Computed values

Formula  Space group  Case  Method  Result
monoclinic CeNbO4  C2/c  -  DFT (PBEsol)  shortest interatomic distance 1.878 Å
tetragonal Mg4Sc5Au  P4/mmm  Ag incorporated on the Mg sublattice (8-fold site), 1 in 16  DFT (PBEsol)  average DOS within approximately ±0.4 eV of the Fermi level 1.040 states/eV per atom
Ti2Pt2Se5Te3  P3m1  -  PBEsol+DMFT  long-time d-shell moment in the paramagnet (maximum over sites) 0.254 Bohr magnetons; instantaneous d-shell moment (maximum over sites) 1.497 Bohr magnetons
CoNiGe  P-62m  (10-10) surface, 22.8 Å film  HSE06 hybrid DFT  average DOS within approximately ±0.2 eV of the Fermi level 0.212 states/eV per atom; spin polarisation near the Fermi level 3.91 %; maximum local spin moment 1.860 Bohr magnetons
tetragonal Ti2PdCu2  P4/nmm  (110) surface plane, 6.7 Å film  HSEsol  vacuum work function 4.52 eV
Sc3AuIn2  P4/mmm  (110) surface, 9.4 Å film  HSE06 hybrid DFT  computed electronic band gap 0.00 eV
monoclinic ordered GaTe0.25S0.75  Cm  I incorporated on the S sublattice (site 1 of 3), 1 in 12  HSE06+D3(BJ)  substitution energy 2.11 eV
rhombohedral Nb2PtAl3  R-3m  -  r2SCAN meta-GGA  bulk modulus B 181 GPa
monoclinic PtNiGe2  P21/m  Au incorporated on the Pt sublattice, 12.5% Au  DFT (PBEsol)  average DOS within approximately ±0.4 eV of the Fermi level 0.350 states/eV per atom
InSbTe2  -  S incorporated on the Te sublattice (5-fold site) in a sheet, 1 in 16  WC  average DOS within approximately ±0.4 eV of the Fermi level 0.293 states/eV per atom
rhombohedral Sc4AgCu2Ga  R-3m  Li incorporated on the Ag sublattice, 1 in 4  HSE06 hybrid DFT  average DOS within approximately ±0.4 eV of the Fermi level 0.574 states/eV per atom
cubic Ca4Rh3H12  Im-3m  O incorporated on the H sublattice (1-fold site), 1 in 24  PBEsol+DMFT  long-time d-shell moment in the paramagnet (maximum over sites) 0.079 Bohr magnetons; instantaneous d-shell moment (maximum over sites) 1.072 Bohr magnetons